First-principles data

Q³ α-cristobalite SiO<sub>2</sub>(101) surface (4.9 SiOH nm⁻²), band of the Hf-O stretch of O bonded to C and Hf (mixed with the Hf-C stretch of CH3 bonded to Hf; one mode per cell) at the reacting site after the step O-H* + Hf(MeCp)2Me(OMe) → O-Hf(MeCp)Me(OMe)* + MeCpH, simulation cell of 1.6 nm²
functional: rev-vdW-DF2
remark: the product may have lower forms
mean length of the bonds involved in the stretch: 1.959 Å

pristine Si(100) in the p(2×2) asymmetric-dimer structure, band of the antisymmetric C-H stretch of CH3 bonded to N (the higher in wavenumber of 2 such; 9 modes per cell) at the reacting site after the step HfCp(NMe2)3 → Hf(C5H5)(NMe2)2* + NMe2*, simulation cell of 1.2 nm²
functional: GGA-PBEsol
remark: the product may have lower forms
mean length of the bonds involved in the stretch: 1.107 Å

amorphous InGaZnO<sub>4</sub> with a surface OH density of 6.9 nm⁻², band of the Ga-O stretch of OH bonded to Ga (one mode per cell) at the reacting site after the step O-H* + O-AlCl2* → (O)2AlCl* + HCl (earlier: AlCl3 monomer binds at O-H and loses Cl as HCl), simulation cell of 1.2 nm²
functional: GGA-PBEsol
remark: one small patch, and a learned potential made the glass; other bonds also changed, which the equation doesn't show; the product may have lower forms
mean length of the bonds involved in the stretch: 1.783 Å

β-phase Si<sub>3</sub>N<sub>4</sub> (0001) surface with areal densities of 6.0 NH<sub>2</sub>/nm² and 6.0 NH/nm², band of the Si-N stretch of NH2 bonded to Si (mixed with the motion of the slab's own bonds; the lower in wavenumber of 2 such; one mode per cell) at the reacting site before the step N-H* + N-Hf(NH2)3* → (N)2Hf(NH2)2* + NH3 (earlier: HfCl4 binds at N-H and loses Cl as HCl, then NH3 replaces the grafted group's Cl with NH2, releasing HCl (three times)), simulation cell of 1.5 nm²
functional: r2SCAN+rVV10
mean length of the bonds involved in the stretch: 1.745 Å
Cartesian harmonic force constant k coupling the two atoms along their bond: 18.1 eV/Å²
relative contribution of the named vibration to the band: 63 %

(2×2)-O/Ru(0001), 0.25 ML in hcp hollow sites, band of the Ru-F stretch of F bonded to Ru and W (mixed with the skeletal bend at W bonded to five F and O; 2 modes per cell) at the reacting site after the step WF6 → WF5* + F*, simulation cell of 1.0 nm²
functional: GGA-PBEsol
remark: the product may have lower forms
mean length of the bonds involved in the stretch: 2.205 Å

bare Mo(110), band of the C-C stretch of CH2 bonded to C and two Mo (mixed with the wag of CH2 bonded to C and two Mo; one mode per cell) at the reacting site after the step Et* → CH2=CH2* + H* (earlier: Et is adsorbed alone), 1.1 nm² cell
functional: rev-vdW-DF2
remark: the product may have lower forms
mean length of the bonds involved in the stretch: 1.502 Å

AlN(10-10), clean surface, band of the antisymmetric Al-N stretch of N bonded to three Al and Hf (mixed with the Hf-N stretch of N bonded to three Al and Hf; the highest in wavenumber of 3 such; one mode per cell) at the reacting site after the step Hf(NMe2)4 → Hf(NMe2)3* + NMe2*, simulation cell of 0.9 nm²
functional: HSE06-D3(BJ)
remark: the product may have lower forms
mean length of the bonds involved in the stretch: 1.881 Å

hydroxyl-terminated α-Al<sub>2</sub>O<sub>3</sub>(0001) (15.3 μ-OH/nm²), band of the O-H stretch of hydrogen-bonded OH bonded to two Al (the higher in wavenumber of 2 such; one mode per cell) at the reacting site before the step O-SiMe3* + TiCl4 → O-TiCl3* + SiMe3Cl (earlier: SiMe3(NMe2) binds at O-H and loses NMe2 as HNMe2), simulation cell of 1.4 nm²
functional: GGA-PBEsol
mean length of the bonds involved in the stretch: 0.971 Å

clean Ir(111) surface, band of the antisymmetric C-H stretch of CH3 bonded to C (4 modes per cell) at the reacting site after the step ZnEt* → Zn* + Et* (earlier: ZnEt2 dissociates at its bond to Et), simulation cell of 1.0 nm²
functional: rev-vdW-DF2
remark: the product may have lower forms
mean length of the bonds involved in the stretch: 1.107 Å

2×1-reconstructed (100) face of germanium with each row consisting of identically oriented OH–Ge–Ge–H dimers, band of the C-C stretch of CH3 bonded to C (mixed with the N-C stretch of CH3 bonded to N; the highest in wavenumber of 3 such; one mode per cell) at the reacting site after the step O-H* + Hf(NEtMe)4 → O-Hf(NEtMe)3* + HNEtMe, simulation cell of 1.3 nm²
functional: GGA-PBEsol
remark: the product may have lower forms
mean length of the bonds involved in the stretch: 1.514 Å

hexagonal La<sub>2</sub>O<sub>3</sub>(0001) hydroxylated to 10.0 OH groups per nm², band of the O-H stretch of weakly hydrogen-bonded OH bonded to three La (the lower in wavenumber of 2 such; one mode per cell) at the reacting site after the step O-H* + HfCl4 → O-HfCl3* + HCl, simulation cell of 1.2 nm²
functional: r2SCAN+rVV10
remark: one of several forms of this termination; the product may have lower forms
mean length of the bonds involved in the stretch: 0.969 Å
Cartesian harmonic force constant k coupling the two atoms along their bond: 46.6 eV/Å²
length of the H···Cl hydrogen bond: 2.49 Å